Simulation summary

Within optB88-vdW//rev-vdW-DF2, N2 adsorbed on the Mo(110) surface precovered with 2.9 × 10^14 (CH3)3CN/cm² (1.75 nm² cell) (remark: the same calculation in rev-vdW-DF2 missed its lab check on clean surfaces; the clean surface's cell may differ in width) is found to have a ΔE_ads relative to the clean surface (positive = weaker adsorption) of 0.13 eV. Within r2SCAN+rVV10//rev-vdW-DF2, atomic I adsorbed on Rh(111) precovered with 1.9 (MeCp) per nm² (1.57 nm² cell) (remark: the same calculation in rev-vdW-DF2 missed its lab check on clean surfaces; the slab's lower magnetic state isn't used; the clean surface's cell may differ in width) is found to have a ΔE_ads relative to the clean surface (positive = weaker adsorption) of 0.07 eV. Within RPBE//rev-vdW-DF2, H2 adsorbed on Ru(0001) precovered with 2.5 (MeCp) per nm² (1.59 nm² cell) (remark: the same calculation in rev-vdW-DF2 missed its lab check on clean surfaces; an adsorbed state may be short-lived; it may split as it lands; the clean surface's cell may differ in width) is found to have a ΔE_ads relative to the clean surface (positive = weaker adsorption) of 0.28 eV.